At the r²SCAN level, YMgRhSi2 (C2/m) (remark: metallic, and in good metals electrons carry most of the heat) shows a Pugh's ratio B/G of 1.92, a longitudinal elastic wave velocity (v_l) of 5.91 km/s, a S-wave velocity V_S of 3.27 km/s, a Debye-averaged speed of sound of 3.65 km/s, a Debye characteristic temperature of 411 K and a minimum lattice thermal conductivity κ_min of 0.99 W m-1 K-1.

According to r²SCAN, YSc2AlS6 (R3) has a Pugh's ratio B/G of 2.34, a longitudinal elastic wave velocity (v_l) of 6.64 km/s, a S-wave velocity V_S of 3.46 km/s, a Debye-averaged speed of sound of 3.88 km/s, a Debye characteristic temperature of 417 K and a minimum lattice thermal conductivity κ_min of 0.99 W m-1 K-1.

According to r²SCAN, La4Pd3Zn (Pmm2) (remark: metallic, and in good metals electrons carry most of the heat) has a Pugh's ratio B/G of 4.97, a longitudinal elastic wave velocity (v_l) of 3.21 km/s, a S-wave velocity V_S of 1.28 km/s, a Debye-averaged speed of sound of 1.45 km/s, a Debye characteristic temperature of 146 K and a minimum lattice thermal conductivity κ_min of 0.36 W m-1 K-1.

According to r²SCAN, Nb4VRh5 (P4/mmm) (remark: metallic, and in good metals electrons carry most of the heat) has a Pugh's ratio B/G of 2.70, a longitudinal elastic wave velocity (v_l) of 5.89 km/s, a S-wave velocity V_S of 2.93 km/s, a Debye-averaged speed of sound of 3.29 km/s, a Debye characteristic temperature of 395 K and a minimum lattice thermal conductivity κ_min of 1.1 W m-1 K-1.

According to r²SCAN, ordered SrMg0.75Zn0.25 (P4/mmm) (remark: metallic, and in good metals electrons carry most of the heat) has a Pugh's ratio B/G of 1.63, a longitudinal elastic wave velocity (v_l) of 3.71 km/s, a S-wave velocity V_S of 2.15 km/s, a Debye-averaged speed of sound of 2.39 km/s, a Debye characteristic temperature of 218 K and a minimum lattice thermal conductivity κ_min of 0.42 W m-1 K-1.

According to r2SCAN+U, La2FePdO6 (C2/m) has a Pugh's ratio B/G of 3.29, a longitudinal elastic wave velocity (v_l) of 5.67 km/s, a S-wave velocity V_S of 2.64 km/s, a Debye-averaged speed of sound of 2.97 km/s, a Debye characteristic temperature of 380 K and a minimum lattice thermal conductivity κ_min of 1.1 W m-1 K-1.

At the r²SCAN level, ordered Sc3.5Ga1.5N (Cmmm) (remark: metallic, and in good metals electrons carry most of the heat) shows a Pugh's ratio B/G of 1.42, a longitudinal elastic wave velocity (v_l) of 6.67 km/s, a S-wave velocity V_S of 4.02 km/s, a Debye-averaged speed of sound of 4.44 km/s, a Debye characteristic temperature of 513 K and a minimum lattice thermal conductivity κ_min of 1.2 W m-1 K-1.

At the r²SCAN level, Ca2BiPtO6 (P21/c) shows a Pugh's ratio B/G of 2.53, a longitudinal elastic wave velocity (v_l) of 5.40 km/s, a S-wave velocity V_S of 2.75 km/s, a Debye-averaged speed of sound of 3.08 km/s, a Debye characteristic temperature of 389 K and a minimum lattice thermal conductivity κ_min of 1.1 W m-1 K-1.

According to r²SCAN, La2Ga3Si (Pmm2) (remark: metallic, and in good metals electrons carry most of the heat) has a Pugh's ratio B/G of 1.27, a longitudinal elastic wave velocity (v_l) of 5.13 km/s, a S-wave velocity V_S of 3.18 km/s, a Debye-averaged speed of sound of 3.51 km/s, a Debye characteristic temperature of 366 K and a minimum lattice thermal conductivity κ_min of 0.79 W m-1 K-1.

According to r²SCAN, Ca4CuP3 (P63/mmc) has a Pugh's ratio B/G of 1.75, a longitudinal elastic wave velocity (v_l) of 5.70 km/s, a S-wave velocity V_S of 3.25 km/s, a Debye-averaged speed of sound of 3.61 km/s, a Debye characteristic temperature of 376 K and a minimum lattice thermal conductivity κ_min of 0.83 W m-1 K-1.

At the r²SCAN level, ordered Hf0.5Ti0.5Fe2 (F-43m) (remark: metallic, and in good metals electrons carry most of the heat) shows a Pugh's ratio B/G of 1.62, a longitudinal elastic wave velocity (v_l) of 5.54 km/s, a S-wave velocity V_S of 3.22 km/s, a Debye-averaged speed of sound of 3.58 km/s, a Debye characteristic temperature of 443 K and a minimum lattice thermal conductivity κ_min of 1.2 W m-1 K-1.

According to r²SCAN, Nb6Mo (C2/m) (remark: metallic, and in good metals electrons carry most of the heat) has a Pugh's ratio B/G of 6.62, a longitudinal elastic wave velocity (v_l) of 5.03 km/s, a S-wave velocity V_S of 1.78 km/s, a Debye-averaged speed of sound of 2.03 km/s, a Debye characteristic temperature of 232 K and a minimum lattice thermal conductivity κ_min of 0.71 W m-1 K-1.

At the r²SCAN level, Sc2ZrNi3Al3 (Amm2) (remark: metallic, and in good metals electrons carry most of the heat) shows a Pugh's ratio B/G of 2.32, a longitudinal elastic wave velocity (v_l) of 6.24 km/s, a S-wave velocity V_S of 3.27 km/s, a Debye-averaged speed of sound of 3.65 km/s, a Debye characteristic temperature of 434 K and a minimum lattice thermal conductivity κ_min of 1.1 W m-1 K-1.

At the r²SCAN level, Mn5ON4 (Immm) (remark: metallic, and in good metals electrons carry most of the heat) shows a Pugh's ratio B/G of 1.76, a longitudinal elastic wave velocity (v_l) of 7.20 km/s, a S-wave velocity V_S of 4.09 km/s, a Debye-averaged speed of sound of 4.55 km/s, a Debye characteristic temperature of 640 K and a minimum lattice thermal conductivity κ_min of 1.9 W m-1 K-1.

According to r2SCAN+U, AgCoF5 (C2/c) has a Pugh's ratio B/G of 1.70, a longitudinal elastic wave velocity (v_l) of 3.69 km/s, a S-wave velocity V_S of 2.12 km/s, a Debye-averaged speed of sound of 2.35 km/s, a Debye characteristic temperature of 293 K and a minimum lattice thermal conductivity κ_min of 0.77 W m-1 K-1.

According to r²SCAN, LaMgPt2Zn2 (P-3m1) (remark: metallic, and in good metals electrons carry most of the heat) has a Pugh's ratio B/G of 2.91, a longitudinal elastic wave velocity (v_l) of 3.90 km/s, a S-wave velocity V_S of 1.90 km/s, a Debye-averaged speed of sound of 2.13 km/s, a Debye characteristic temperature of 237 K and a minimum lattice thermal conductivity κ_min of 0.60 W m-1 K-1.

According to r²SCAN, E-phase TiNiSi (remark: metallic, and in good metals electrons carry most of the heat) has a Pugh's ratio B/G of 1.63, a longitudinal elastic wave velocity (v_l) of 7.68 km/s, a S-wave velocity V_S of 4.47 km/s, a Debye-averaged speed of sound of 4.96 km/s, a Debye characteristic temperature of 628 K and a minimum lattice thermal conductivity κ_min of 1.7 W m-1 K-1.

At the r²SCAN level, MnPd6Ge (P4/mmm) (remark: metallic, and in good metals electrons carry most of the heat) shows a Pugh's ratio B/G of 3.83, a longitudinal elastic wave velocity (v_l) of 4.59 km/s, a S-wave velocity V_S of 2.02 km/s, a Debye-averaged speed of sound of 2.28 km/s, a Debye characteristic temperature of 277 K and a minimum lattice thermal conductivity κ_min of 0.80 W m-1 K-1.

According to r²SCAN, Y2RuAg (Fm-3m) (remark: metallic, and in good metals electrons carry most of the heat) has a Pugh's ratio B/G of 2.76, a longitudinal elastic wave velocity (v_l) of 4.36 km/s, a S-wave velocity V_S of 2.16 km/s, a Debye-averaged speed of sound of 2.42 km/s, a Debye characteristic temperature of 260 K and a minimum lattice thermal conductivity κ_min of 0.63 W m-1 K-1.

According to r²SCAN, La6Au2CO (P21/c) (remark: metallic, and in good metals electrons carry most of the heat) has a Pugh's ratio B/G of 2.83, a longitudinal elastic wave velocity (v_l) of 3.58 km/s, a S-wave velocity V_S of 1.75 km/s, a Debye-averaged speed of sound of 1.97 km/s, a Debye characteristic temperature of 198 K and a minimum lattice thermal conductivity κ_min of 0.45 W m-1 K-1.

According to r²SCAN, LaZn2Ga4 (Cmmm) (remark: metallic, and in good metals electrons carry most of the heat) has a Pugh's ratio B/G of 2.59, a longitudinal elastic wave velocity (v_l) of 4.04 km/s, a S-wave velocity V_S of 2.04 km/s, a Debye-averaged speed of sound of 2.28 km/s, a Debye characteristic temperature of 254 K and a minimum lattice thermal conductivity κ_min of 0.63 W m-1 K-1.

At the r²SCAN level, Tl6TeO12 (R-3) shows a Pugh's ratio B/G of 3.17, a longitudinal elastic wave velocity (v_l) of 4.43 km/s, a S-wave velocity V_S of 2.09 km/s, a Debye-averaged speed of sound of 2.35 km/s, a Debye characteristic temperature of 293 K and a minimum lattice thermal conductivity κ_min of 0.84 W m-1 K-1.

At the r2SCAN+U level, Mg2NiWO6 (R3) shows a Pugh's ratio B/G of 1.98, a longitudinal elastic wave velocity (v_l) of 6.77 km/s, a S-wave velocity V_S of 3.72 km/s, a Debye-averaged speed of sound of 4.14 km/s, a Debye characteristic temperature of 565 K and a minimum lattice thermal conductivity κ_min of 1.7 W m-1 K-1.

According to r²SCAN, Tb3Ni13B2 (P6/mmm) (remark: metallic, and in good metals electrons carry most of the heat) has a Pugh's ratio B/G of 2.07, a longitudinal elastic wave velocity (v_l) of 5.50 km/s, a S-wave velocity V_S of 2.98 km/s, a Debye-averaged speed of sound of 3.33 km/s, a Debye characteristic temperature of 427 K and a minimum lattice thermal conductivity κ_min of 1.2 W m-1 K-1.

According to r²SCAN, Hf4TiN5 (I4/m) (remark: metallic, and in good metals electrons carry most of the heat) has a Pugh's ratio B/G of 1.62, a longitudinal elastic wave velocity (v_l) of 6.35 km/s, a S-wave velocity V_S of 3.69 km/s, a Debye-averaged speed of sound of 4.10 km/s, a Debye characteristic temperature of 544 K and a minimum lattice thermal conductivity κ_min of 1.5 W m-1 K-1.

According to r²SCAN, Ba4ZrN4 (P-1) has a Pugh's ratio B/G of 2.81, a longitudinal elastic wave velocity (v_l) of 3.83 km/s, a S-wave velocity V_S of 1.88 km/s, a Debye-averaged speed of sound of 2.11 km/s, a Debye characteristic temperature of 223 K and a minimum lattice thermal conductivity κ_min of 0.53 W m-1 K-1.

At the r2SCAN+U level, InCrF4 (C2/c) shows a Pugh's ratio B/G of 1.62, a longitudinal elastic wave velocity (v_l) of 3.89 km/s, a S-wave velocity V_S of 2.26 km/s, a Debye-averaged speed of sound of 2.51 km/s, a Debye characteristic temperature of 308 K and a minimum lattice thermal conductivity κ_min of 0.79 W m-1 K-1.

At the r2SCAN+U level, Cr2Ti4O11 (P-1) shows a Pugh's ratio B/G of 1.84, a longitudinal elastic wave velocity (v_l) of 8.84 km/s, a S-wave velocity V_S of 4.97 km/s, a Debye-averaged speed of sound of 5.53 km/s, a Debye characteristic temperature of 756 K and a minimum lattice thermal conductivity κ_min of 2.2 W m-1 K-1.

According to r²SCAN, Zn7Ga3 (C2/m) (remark: metallic, and in good metals electrons carry most of the heat) has a Pugh's ratio B/G of 2.93, a longitudinal elastic wave velocity (v_l) of 3.84 km/s, a S-wave velocity V_S of 1.86 km/s, a Debye-averaged speed of sound of 2.09 km/s, a Debye characteristic temperature of 249 K and a minimum lattice thermal conductivity κ_min of 0.67 W m-1 K-1.

According to r²SCAN, Mg3Ag8 (C2/m) (remark: metallic, and in good metals electrons carry most of the heat) has a Pugh's ratio B/G of 2.92, a longitudinal elastic wave velocity (v_l) of 3.96 km/s, a S-wave velocity V_S of 1.92 km/s, a Debye-averaged speed of sound of 2.15 km/s, a Debye characteristic temperature of 247 K and a minimum lattice thermal conductivity κ_min of 0.64 W m-1 K-1.

According to r2SCAN+rVV10, Rb2TaTe3 (P-1) has a Pugh's ratio B/G of 2.20, a longitudinal elastic wave velocity (v_l) of 2.16 km/s, a S-wave velocity V_S of 1.15 km/s, a Debye-averaged speed of sound of 1.28 km/s, a Debye characteristic temperature of 110 K and a minimum lattice thermal conductivity κ_min of 0.21 W m-1 K-1.

At the r²SCAN level, HfMn6Ga6 (Imm2) (remark: metallic, and in good metals electrons carry most of the heat) shows a Pugh's ratio B/G of 1.35, a longitudinal elastic wave velocity (v_l) of 4.84 km/s, a S-wave velocity V_S of 2.95 km/s, a Debye-averaged speed of sound of 3.26 km/s, a Debye characteristic temperature of 394 K and a minimum lattice thermal conductivity κ_min of 0.98 W m-1 K-1.